Computed values

cubic ordered LiMg0.5Cd0.5 (space group F-43m) was studied in r²SCAN, where its ρ equals 3.25 g cm⁻³, its decomposition energy (negative if stable) equals -7 meV atom⁻¹, its cohesive energy Ec equals 1.67 eV atom⁻¹ and its electronic DOS g(EF) equals 0.35 per eV per atom.

tetragonal Tl2NiMnCl6 (space group P4/mmm) was studied in r²SCAN+U, where its ρ equals 5.07 g cm⁻³ and its decomposition energy (negative if stable) equals 28 meV atom⁻¹.

Experiment gives K2SnTe5 (I4/mcm) a density of 5.02 g/cm³ (tetragonal, X-ray density). Within r²SCAN+rVV10, K2SnTe5 (space group I4/mcm) is found to have a ρ of 5.03 g cm⁻³, a decomposition energy (negative if stable) of -20 meV atom⁻¹ and a cohesive energy Ec of 2.88 eV atom⁻¹.

Within r²SCAN, brown-phase BaLa2CuO5 is found to have a ρ of 6.76 g cm⁻³, a decomposition energy (negative if stable) of -10 meV atom⁻¹ and a cohesive energy Ec of 6.00 eV atom⁻¹.

In experiments on NaReO4 (I41/a), the density is 5.24 g/cm³. hexagonal NaReO4 (sodium perrhenate) (space group P6422) was studied in PBE, where its ρ equals 2.72 g cm⁻³ and its cohesive energy Ec equals 5.44 eV atom⁻¹.

Within r²SCAN, trigonal KNiIO6 (potassium nickel(IV) periodate) (space group P312) is found to have a ρ of 4.12 g cm⁻³, a decomposition energy (negative if stable) of -8 meV atom⁻¹ and a cohesive energy Ec of 3.51 eV atom⁻¹.

Within PBE, BaRhPF (space group P4/nmm) is found to have a ρ of 6.06 g cm⁻³, a decomposition energy (negative if stable) of 25 meV atom⁻¹, a cohesive energy Ec of 5.12 eV atom⁻¹ and an electronic DOS g(EF) of 0.72 per eV per atom.

cubic Li2PtIn2 (space group Pn-3m) was studied in PBE, where its ρ equals 6.38 g cm⁻³, its cohesive energy Ec equals 3.04 eV atom⁻¹ and its electronic DOS g(EF) equals 0.31 per eV per atom.

Within r²SCAN+U+rVV10, monoclinic FeBr2·2H2O (space group Cm) is found to have a ρ of 3.08 g cm⁻³.

Au2AsS2 (space group C2/m) was studied in r²SCAN+rVV10, where its ρ equals 7.74 g cm⁻³, its decomposition energy (negative if stable) equals 21 meV atom⁻¹ and its cohesive energy Ec equals 3.46 eV atom⁻¹.

NiMn2Cr2Se6 (space group R-3) was studied in r²SCAN, where its ρ equals 5.76 g cm⁻³, its decomposition energy (negative if stable) equals 65 meV atom⁻¹ and its cohesive energy Ec equals 3.76 eV atom⁻¹.

As measured, CsGeCl3 (hexagonal) has a density of 3.15 g/cm³ (298 K). Within r²SCAN+rVV10, cubic cesium germanium chloride (space group Pm-3m) is found to have a ρ of 3.61 g cm⁻³, a decomposition energy (negative if stable) of 20 meV atom⁻¹ and a cohesive energy Ec of 3.33 eV atom⁻¹.

Within r²SCAN+U, tetragonal K2NiCoF6 (space group P4/mmm) is found to have a ρ of 3.91 g cm⁻³ and a decomposition energy (negative if stable) of 0 meV atom⁻¹.

Y4OsBr4 (space group C2/c) (no spin) was studied in PBE, where its ρ equals 5.42 g cm⁻³ and its cohesive energy Ec equals 4.70 eV atom⁻¹.

Na2AgInF7 (space group Imma) was studied in r²SCAN, where its ρ equals 4.13 g cm⁻³, its decomposition energy (negative if stable) equals 55 meV atom⁻¹ and its cohesive energy Ec equals 3.67 eV atom⁻¹.

Experiment gives LiYMo3O8 (P3m1) a density of 5.72 g/cm³ (powder). Within r²SCAN+U, LiYMo3O8 (space group P3m1) is found to have a ρ of 5.31 g cm⁻³ and a decomposition energy (negative if stable) of 83 meV atom⁻¹.

CuU3O10 (space group P-1) was studied in r²SCAN, where its ρ equals 7.56 g cm⁻³, its decomposition energy (negative if stable) equals -5 meV atom⁻¹ and its cohesive energy Ec equals 6.37 eV atom⁻¹.

Within r²SCAN+rVV10, orthorhombic Tl4HgSe3 (space group Ibam) is found to have a ρ of 9.12 g cm⁻³, a decomposition energy (negative if stable) of 20 meV atom⁻¹ and a cohesive energy Ec of 2.65 eV atom⁻¹.

Within r²SCAN+U, tetragonal BaCoSiO4 (barium cobalt orthosilicate) (space group I-4) is found to have a ρ of 4.11 g cm⁻³.

Within r²SCAN+rVV10, FrCuCl3 (space group I4/mcm) is found to have a ρ of 4.96 g cm⁻³, a decomposition energy (negative if stable) of 13 meV atom⁻¹ and an electronic DOS g(EF) of 0.15 per eV per atom.

tetragonal SmCo2Ge2 (space group I4/mmm) was studied in PBE, where its ρ equals 8.42 g cm⁻³ and its electronic DOS g(EF) equals 0.65 per eV per atom.

Within r²SCAN, Ba2P7Br (space group P21/m) is found to have a ρ of 3.61 g cm⁻³, a decomposition energy (negative if stable) of -23 meV atom⁻¹ and a cohesive energy Ec of 3.85 eV atom⁻¹.

Within PBE, cubic HfAuGa (space group F-43m) is found to have a ρ of 11.97 g cm⁻³, a decomposition energy (negative if stable) of 28 meV atom⁻¹ and a cohesive energy Ec of 4.51 eV atom⁻¹.

Within r²SCAN+D4, tetragonal TiNbCl (space group P4/nmm) is found to have a ρ of 5.35 g cm⁻³, a decomposition energy (negative if stable) of 188 meV atom⁻¹ and an electronic DOS g(EF) of 0.69 per eV per atom.

Within r²SCAN, Na2LiSn (space group Fm-3m) is found to have a ρ of 2.80 g cm⁻³, a decomposition energy (negative if stable) of 139 meV atom⁻¹, a cohesive energy Ec of 1.91 eV atom⁻¹ and an electronic DOS g(EF) of 0.54 per eV per atom.

Li5BiS4 (space group R-3m) was studied in r²SCAN+D4, where its ρ equals 3.37 g cm⁻³ and its electronic DOS g(EF) equals 0.043 per eV per atom.

tetragonal Mn3Co5Al2 (space group I4/m) was studied in r²SCAN, where its ρ equals 7.51 g cm⁻³, its cohesive energy Ec equals 4.36 eV atom⁻¹ and its electronic DOS g(EF) equals 0.47 per eV per atom.

tetragonal Ba2TiMoO6 (space group I4/mmm) was studied in r²SCAN+U, where its ρ equals 6.47 g cm⁻³ and its decomposition energy (negative if stable) equals 6 meV atom⁻¹.

tetragonal Mn2Cu5GeAs2 (space group I4/mmm) was studied in r²SCAN+rVV10, where its ρ equals 7.88 g cm⁻³, its cohesive energy Ec equals 3.91 eV atom⁻¹ and its electronic DOS g(EF) equals 0.213 per eV per atom.

Within r²SCAN, RbCeS2 (space group R-3m) is found to have a ρ of 3.99 g cm⁻³, a decomposition energy (negative if stable) of -161 meV atom⁻¹ and a cohesive energy Ec of 4.79 eV atom⁻¹.

MgZrOsSn (space group F-43m) was studied in r²SCAN, where its ρ equals 9.87 g cm⁻³ and its cohesive energy Ec equals 5.00 eV atom⁻¹.

triclinic (PI4)(PO2I2) (space group P1) was studied in optB86b-vdW, where its ρ equals 4.04 g cm⁻³ and its decomposition energy (negative if stable) equals 128 meV atom⁻¹.